DFT results

Formula	Space group	System	Functional	Theoretical band gap [eV]
Sn2SeCTe5	P3m1	-	rVV10	0.00
ordered Ge0.625Si0.375	P3m1	+1% axial strain along [11-20] at fixed cross-section	LDA	0.18
CaBaZr2O6	P4mm	-	PBE0@PBE	5.61
SnHfSiO6	P2	+2% axial strain in the [010] direction	HSE06@PBE	5.22